Calculated properties

ωB97M-V/SMD//B3LYP-D4 run on step B(NH2)2(NHB(NH2)2) + H2O → B(NH2)3 + B(OH)(NH2)2 in aqueous medium, undissociated solutes at 1 mol L⁻¹ in pure water, no explicit solvent molecules (remark: checked against only a few measurements) finished: Gibbs free energy of reaction at 25 °C = -46.8 kJ mol⁻¹, electronic energy of reaction = -21.9 kJ mol⁻¹
ωB97M-V/SMD//B3LYP-D4 run on the aqueous reaction HF + In(OH)2(NHInCl2(H2O))(H2O) → In(OH)2(NH2)(H2O) + InFCl2(H2O), undissociated molecules at 1 mol/L in pure water, no explicit solvent (remark: checked against only a few measurements; the continuum hydrates HF too weakly) finished: Gibbs free energy of reaction at 25 °C = -25.8 kJ mol⁻¹, electronic energy of reaction = -5.7 kJ mol⁻¹
DLPNO-CCSD(T)/CBS//B3LYP-D4 plus ωB97M-V/SMD solvation run on reaction SiF3(SiH3) + NH2OH → SiF3(ONH2) + SiH4 in aqueous solution, undissociated solutes at 1 mol L⁻¹ in pure water, no explicit solvent molecules (remark: checked against only a few measurements) finished: Gibbs free energy of reaction at 25 °C = -102.1 kJ mol⁻¹
DLPNO-CCSD(T)/CBS//B3LYP-D4 plus ωB97M-V/SMD solvation run on conversion of H2O2 + Sn(OH)3(OSnF(OH)2) to SnF(OH)2(OOH) + Sn(OH)4 in water, undissociated solutes at 1 mol L⁻¹ in pure water, no explicit solvent molecules (remark: checked against only a few measurements) finished: Gibbs free energy of reaction at 25 °C = 22.3 kJ mol⁻¹
r2SCAN-D4/SMD//B3LYP-D4 run on the aqueous reaction H3PO4 + Sn(OH)3(NHSnF3) → SnF3(OP(O)(OH)2) + Sn(OH)3(NH2), undissociated molecules at 1 mol/L in pure water, no explicit solvent (remark: checked against only a few measurements) finished: Gibbs free energy of reaction at 25 °C = 8.6 kJ mol⁻¹
ωB97M-V/SMD//B3LYP-D4 run on aqueous reaction H3PO4 + Ga(OH)2(NHGaF2(H2O))(H2O) → P(O)(OH)2(OGaF2(H2O)) + Ga(OH)2(NH2)(H2O), undissociated solutes at 1 mol L⁻¹ in pure water, no explicit solvent molecules (remark: checked against only a few measurements) finished: Gibbs free energy of reaction at 25 °C = -30.0 kJ mol⁻¹, electronic energy of reaction = -26.1 kJ mol⁻¹